At the r²SCAN+D3(BJ) level, HfN$_{4}$Ru$_{2}$Zr (P3m1) shows a density of states within about 0.2 eV of the Fermi level of 0.352 states/eV per atom. According to TPSSh, RbLi3S2 (C2/m) has a computed band gap of 4.1 eV. At the PBEsol level, CuNa$_{2}$S$_{4}$Sb (I$\bar{4}$2m) shows a formation energy of -0.5 eV/atom. According to HSE06, CuInMn$_{2}$S$_{4}$ (I$\bar{4}$2m) has a volume of 22 Å³/atom. At the SevenNet-l3i5+D3(BJ) (machine-learned potential) level, C$_{6}$N$_{4}$ (P2$_{1}$/c) (+1.6% (010) biaxial strain) shows an energy relative to the unstrained cell of 0.431 meV/atom and a mean in-plane stress, positive in tension of 0.279 GPa. At the PBEsol level, AgCuIr$_{4}$ (Amm2) shows a volume of 14 Å³/atom. According to HSE06, AsAu$_{2}$InSe$_{4}$ (I$\bar{4}$) has a computed smallest direct gap of 1.315 eV. At the LDA level, pyrochlore Bi$_{2}$O$_{7}$Sn$_{2}$ (-1% [110] uniaxial strain) shows a computed band gap of 2.7 eV. In experiments on unstrained Bi2O7Sn2 (phase not stated), the optical gap is 2.79 eV (powder, direct-transition Tauc plot, UV-vis diffuse reflectance).